{"formula": "indium zinc oxide (amorphous, 1 In per 2 Zn)", "case": "Zn atom (neighbours O at 1.91, 1.96, 2.01 and 2.01 Å; nearest metal In at 2.86 Å; 2.46 Å from the defect) at interstitial H (charge +1; as a hydroxyl; nearest metals Zn at 2.4 Å, Zn at 2.5 Å, Zn at 2.6 Å, In at 2.7 Å and Zn at 3.0 Å)", "xc": "r²SCAN", "remark": "not checked against measurements; a learned potential made the glass; without the cell's charged background, about 0.2 eV higher per unit of positive charge; with the core hole its sign may differ", "initial-state Zn 1s core-level shift (CLS) from the mean Zn binding energy in the defect-free film [eV]": 0.03, "Zn 1s binding energy shift in the initial-state approximation, relative to the same atom without the defect [eV]": 0.25}
{"formula": "indium zinc oxide (amorphous, 1 In per 3 Zn)", "case": "Zn atom (bonded to 4 O; 2.93 Å from the defect) at an O vacancy holding one H (charge -1; as H on metal; the missing O was bonded to 3 In and 1 Zn; nearest metals In at 1.6 Å, In at 2.0 Å, Zn at 2.3 Å, In at 2.7 Å and In at 3.6 Å)", "xc": "r²SCAN", "remark": "not checked against measurements; a learned potential made the glass; it may ionize in a larger cell; metals trap two of the electrons, and in HSE06 such forms are almost never as stable as charge +1; without the cell's charged background, about 0.2 eV higher per unit of positive charge; with the core hole its sign may differ", "initial-state Zn 1s core-level shift (CLS) from the mean Zn binding energy in the defect-free film [eV]": -0.15, "Zn 1s binding energy shift in the initial-state approximation, relative to the same atom without the defect [eV]": -0.02}
{"formula": "amorphous InGaZnO4 generated with a cooling rate of 270 K/ps", "case": "Zn atom (bonded to 4 O; 3.18 Å from the defect) at interstitial H (charge +1; as a hydroxyl; nearest metals Zn at 2.3 Å, Zn at 2.6 Å, In at 2.7 Å, Ga at 2.7 Å and Zn at 2.7 Å)", "xc": "r²SCAN", "remark": "not checked against measurements; a learned potential made the glass; without the cell's charged background, about 0.2 eV higher per unit of positive charge; with the core hole its sign may differ", "initial-state Zn 1s core-level shift (CLS) from the mean Zn binding energy in the defect-free film [eV]": -0.19, "Zn 1s binding energy shift in the initial-state approximation, relative to the same atom without the defect [eV]": -0.01}
{"formula": "amorphous In-Ga-Zn oxide (In:Ga:Zn = 1:4:1)", "case": "Zn atom (bonded to 5 O; to 4 O without the defect; 2.57 Å from the defect) at an O vacancy holding one H (charge -1; as H on metal; the missing O was bonded to 2 Ga; nearest metals Ga at 1.9 Å, Ga at 2.3 Å, Zn at 2.6 Å, Ga at 2.9 Å and Zn at 3.0 Å)", "xc": "r²SCAN", "remark": "not checked against measurements; a learned potential made the glass; metals trap two of the electrons, and in HSE06 such forms are almost never as stable as charge +1; without the cell's charged background, about 0.2 eV higher per unit of positive charge; with the core hole its sign may differ", "initial-state Zn 1s core-level shift (CLS) from the mean Zn binding energy in the defect-free film [eV]": -0.13, "Zn 1s binding energy shift in the initial-state approximation, relative to the same atom without the defect [eV]": -0.41}
{"formula": "gallium zinc oxide (amorphous, 1 Ga per 2 Zn)", "case": "Zn atom (bonded to 4 O; 2.39 Å from the defect) (the higher in shift of 2 such) at interstitial H (charge -1; as a hydroxyl; nearest metals Zn at 2.4 Å, Zn at 2.4 Å, Zn at 2.4 Å, Zn at 2.7 Å and Ga at 2.9 Å)", "xc": "r²SCAN", "remark": "not checked against measurements; a learned potential made the glass; it may ionize in a larger cell; metals trap two of the electrons, and in HSE06 such forms are almost never as stable as charge +1; includes a lasting rearrangement of the glass; without the cell's charged background, about 0.2 eV higher per unit of positive charge; with the core hole its sign may differ", "initial-state Zn 1s core-level shift (CLS) from the mean Zn binding energy in the defect-free film [eV]": 0.10, "Zn 1s binding energy shift in the initial-state approximation, relative to the same atom without the defect [eV]": 0.15}
{"formula": "amorphous mixed oxide of indium, gallium and zinc in the atomic proportions 2:1:2", "case": "Zn atom (bonded to 4 O; 2.39 Å from the defect) at interstitial H (charge +1; as a hydroxyl; nearest metals Zn at 2.4 Å, Zn at 2.4 Å, In at 2.5 Å, In at 2.6 Å and Ga at 2.7 Å)", "xc": "r²SCAN", "remark": "not checked against measurements; a learned potential made the glass; without the cell's charged background, about 0.2 eV higher per unit of positive charge; with the core hole its sign may differ", "initial-state Zn 1s core-level shift (CLS) from the mean Zn binding energy in the defect-free film [eV]": 0.32, "Zn 1s binding energy shift in the initial-state approximation, relative to the same atom without the defect [eV]": 0.34}
{"formula": "amorphous mixed oxide of indium, gallium and zinc in the atomic proportions 2:1:3", "case": "Zn atom (bonded to 5 O; 2.71 Å from the defect) at interstitial H (charge +1; as a hydroxyl; nearest metals In at 2.5 Å, In at 2.6 Å, Ga at 2.6 Å, Zn at 2.7 Å and In at 2.7 Å)", "xc": "r²SCAN", "remark": "not checked against measurements; a learned potential made the glass; without the cell's charged background, about 0.2 eV higher per unit of positive charge; with the core hole its sign may differ", "initial-state Zn 1s core-level shift (CLS) from the mean Zn binding energy in the defect-free film [eV]": 0.64, "Zn 1s binding energy shift in the initial-state approximation, relative to the same atom without the defect [eV]": 0.23}
{"formula": "amorphous mixed oxide of indium, gallium and zinc in the atomic proportions 1:1:4", "case": "Zn atom (bonded to 3 O and 1 H; to 4 O without the defect; 1.67 Å from the defect) at an O vacancy with one H 3.4 Å away (charge -1; as H on metal; the missing O was bonded to 1 Ga and 2 Zn; the metals nearest to the vacant site are Zn at 1.6 Å, Zn at 1.7 Å, Zn at 2.1 Å, Zn at 2.2 Å and Zn at 3.3 Å)", "xc": "r²SCAN", "remark": "not checked against measurements; a learned potential made the glass; it may ionize in a larger cell; metals trap two of the electrons, and in HSE06 such forms are almost never as stable as charge +1; includes a lasting rearrangement of the glass; without the cell's charged background, about 0.2 eV higher per unit of positive charge; with the core hole its sign may differ", "initial-state Zn 1s core-level shift (CLS) from the mean Zn binding energy in the defect-free film [eV]": 0.97, "Zn 1s binding energy shift in the initial-state approximation, relative to the same atom without the defect [eV]": 1.15}
{"formula": "indium zinc oxide (amorphous, 2 In per 1 Zn)", "case": "Zn atom (bonded to 4 O; 2.95 Å from the defect) at interstitial H (charge -1; as a hydroxyl; nearest metals Zn at 2.5 Å, Zn at 2.6 Å, Zn at 2.6 Å, In at 2.7 Å and In at 2.8 Å)", "xc": "r²SCAN", "remark": "not checked against measurements; a learned potential made the glass; it may ionize in a larger cell; metals trap two of the electrons, and in HSE06 such forms are almost never as stable as charge +1; without the cell's charged background, about 0.2 eV higher per unit of positive charge; with the core hole its sign may differ", "initial-state Zn 1s core-level shift (CLS) from the mean Zn binding energy in the defect-free film [eV]": -0.19, "Zn 1s binding energy shift in the initial-state approximation, relative to the same atom without the defect [eV]": -0.02}
{"formula": "gallium zinc oxide (amorphous, 1 Ga per 5 Zn)", "case": "Zn atom (bonded to 4 O; to 5 O without the defect; 2.70 Å from the defect) at an O vacancy holding two H (charge 0; as two H on metals; the missing O was bonded to 1 Ga and 3 Zn; nearest metals Ga at 1.8 Å, Zn at 2.0 Å, Zn at 2.7 Å, Zn at 2.8 Å and Zn at 3.1 Å)", "xc": "r²SCAN", "remark": "not checked against measurements; a learned potential made the glass; with the core hole its sign may differ", "initial-state Zn 1s core-level shift (CLS) from the mean Zn binding energy in the defect-free film [eV]": -0.21, "Zn 1s binding energy shift in the initial-state approximation, relative to the same atom without the defect [eV]": -0.04}
{"formula": "amorphous mixed oxide of indium, gallium and zinc in the atomic proportions 3:2:1", "case": "Zn atom (neighbours O at 1.95, 1.96 and 1.97 Å; H at 1.85 Å; nearest metal Zn at 3.09 Å; 1.85 Å from the defect) at an O vacancy holding one H (charge +1; as H on metal; the missing O was bonded to 1 In, 1 Ga and 2 Zn; nearest metals In at 2.0 Å, Zn at 2.1 Å, Zn at 2.3 Å, Ga at 2.5 Å and In at 3.6 Å)", "xc": "r²SCAN", "remark": "not checked against measurements; a learned potential made the glass; includes a lasting rearrangement of the glass; without the cell's charged background, about 0.2 eV higher per unit of positive charge; with the core hole its sign may differ", "initial-state Zn 1s core-level shift (CLS) from the mean Zn binding energy in the defect-free film [eV]": 0.68, "Zn 1s binding energy shift in the initial-state approximation, relative to the same atom without the defect [eV]": 0.56}
{"formula": "amorphous mixed oxide of indium, gallium and zinc in the atomic proportions 1:2:1", "case": "Zn atom (bonded to 4 O; 3.72 Å from the defect) at an O vacancy holding two H (charge +2; as one H on metal and a hydroxyl; the missing O was bonded to 1 In, 1 Ga and 1 Zn; nearest metals Zn at 1.9 Å, Ga at 2.1 Å, In at 2.9 Å, Ga at 3.3 Å and Ga at 3.3 Å)", "xc": "r²SCAN", "remark": "not checked against measurements; a learned potential made the glass; without the cell's charged background, about 0.2 eV higher per unit of positive charge; with the core hole its sign may differ", "initial-state Zn 1s core-level shift (CLS) from the mean Zn binding energy in the defect-free film [eV]": 0.29, "Zn 1s binding energy shift in the initial-state approximation, relative to the same atom without the defect [eV]": -0.03}
{"formula": "amorphous mixed oxide of indium, gallium and zinc in the atomic proportions 1:3:6", "case": "Zn atom (bonded to 4 O; 3.55 Å from the defect) at an O vacancy holding one H (charge +1; as H on metal; the missing O was bonded to 4 Zn; nearest metals Zn at 1.8 Å, Zn at 2.1 Å, Zn at 2.7 Å, Zn at 2.8 Å and Ga at 3.5 Å)", "xc": "r²SCAN", "remark": "not checked against measurements; a learned potential made the glass; without the cell's charged background, about 0.2 eV higher per unit of positive charge; with the core hole its sign may differ", "initial-state Zn 1s core-level shift (CLS) from the mean Zn binding energy in the defect-free film [eV]": -0.36, "Zn 1s binding energy shift in the initial-state approximation, relative to the same atom without the defect [eV]": 0.06}
{"formula": "indium zinc oxide (amorphous, 1 In per 5 Zn)", "case": "Zn atom (bonded to 4 O; 3.89 Å from the defect) at an O vacancy (charge 0; the missing O was bonded to 4 Zn; nearest metals Zn at 1.6 Å, Zn at 1.7 Å, Zn at 1.8 Å, Zn at 2.0 Å and Zn at 3.4 Å)", "xc": "r²SCAN", "remark": "not checked against measurements; a learned potential made the glass; with the core hole its sign may differ", "initial-state Zn 1s core-level shift (CLS) from the mean Zn binding energy in the defect-free film [eV]": -0.01, "Zn 1s binding energy shift in the initial-state approximation, relative to the same atom without the defect [eV]": 0.08}
{"formula": "gallium zinc oxide (amorphous, 2 Ga per 1 Zn)", "case": "Zn atom (bonded to 5 O; 2.90 Å from the defect) at an O vacancy holding two H (charge 0; as two H on metals; the missing O was bonded to 2 Ga and 1 Zn; nearest metals Ga at 1.7 Å, Ga at 1.9 Å, Zn at 2.0 Å, Zn at 3.0 Å and Ga at 3.1 Å)", "xc": "r²SCAN", "remark": "not checked against measurements; a learned potential made the glass; with the core hole its sign may differ", "initial-state Zn 1s core-level shift (CLS) from the mean Zn binding energy in the defect-free film [eV]": -0.12, "Zn 1s binding energy shift in the initial-state approximation, relative to the same atom without the defect [eV]": 0.00}
{"formula": "amorphous mixed oxide of indium, gallium and zinc in the atomic proportions 1:1:2", "case": "Zn atom (neighbours O at 1.99, 2.00 and 2.01 Å; H at 1.60 Å; nearest metal Zn at 2.66 Å; 1.6 Å from the defect) at interstitial H (charge -1; as H on metal; nearest metals Zn at 1.6 Å, Zn at 1.9 Å, Ga at 2.5 Å, Zn at 2.6 Å and Ga at 3.0 Å)", "xc": "r²SCAN", "remark": "not checked against measurements; a learned potential made the glass; usually not the lowest form at this charge; without the cell's charged background, about 0.2 eV higher per unit of positive charge; with the core hole its sign may differ", "initial-state Zn 1s core-level shift (CLS) from the mean Zn binding energy in the defect-free film [eV]": 0.41, "Zn 1s binding energy shift in the initial-state approximation, relative to the same atom without the defect [eV]": 0.32}